Substitutional magnesium on the gallium site (MgGa) in GaAl7O12 [No. 148] was studied in HSE06 (remark: further charges may be stable), where its transition level above valence band (+1/0) equals 0.39 eV, its transition level below conduction band (+1/0) equals 7.06 eV, its transition level above valence band (0/-1) equals 0.67 eV and its transition level below conduction band (0/-1) equals 6.78 eV.
Substitutional aluminum on the magnesium site (AlMg) in BaMg5As4 [No. 164] (Wyckoff position 2d (1/3, 2/3, 0.21)) was studied in r²SCAN with HSE06 band edges, where its transition level above valence band (+1/0) equals 1.37 eV and its transition level below conduction band (+1/0) equals 0.02 eV.
A hydrogen interstitial (H_i) in LiCaYBr6 [No. 163] was studied in HSE06, where its transition level above valence band (+1/-1) equals 3.00 eV and its transition level below conduction band (+1/-1) equals 2.21 eV.
Mg on Cu's site in Cu2In2SeS3 [C2] was studied in r²SCAN with HSE06 band edges, where its transition level above valence band (+1/0) equals 1.08 eV and its transition level below conduction band (+1/0) equals 0.01 eV.